Computed values

r²SCAN+U gives Lu2VO5 in C2/m a density of 8.19 g/cm³ and an energy above competing phases of 1 meV/atom.
r²SCAN+rVV10 predicts that PtO(SO₄) in P1̄, No. 2 has a density of 6.62 g/cm³ and a cohesive energy of 4.28 eV/atom.
r²SCAN+U gives Mo2TcO8 in C2/m a density of 4.37 g/cm³.
r2SCAN gives Nb₄Fe₇Ge in P3̄m1, No. 164 a density of 8.39 g/cm³, an energy above competing phases of 11 meV/atom, a cohesive energy of 5.32 eV/atom and a states at Fermi level of 0.97 per eV per atom.
r²SCAN+U gives CuFe(BO3)2 in R-3 a density of 4.50 g/cm³ and an energy above competing phases of 81 meV/atom.
r²SCAN+rVV10 gives NiSb₂Te₅ in P1̄, No. 2 a density of 6.51 g/cm³, an energy above competing phases of 25 meV/atom, a cohesive energy of 3.02 eV/atom and a states at Fermi level of 0.25 per eV per atom.
r2SCAN predicts that Ca₂CuIn in I4/mmm, No. 139 has a density of 4.21 g/cm³, an energy above competing phases of 136 meV/atom, a cohesive energy of 2.85 eV/atom and a states at Fermi level of 0.55 per eV per atom.
r2SCAN gives ZrW in Imma a density of 11.98 g/cm³, an energy above competing phases of 228 meV/atom, a cohesive energy of 6.70 eV/atom and a states at Fermi level of 0.99 per eV per atom.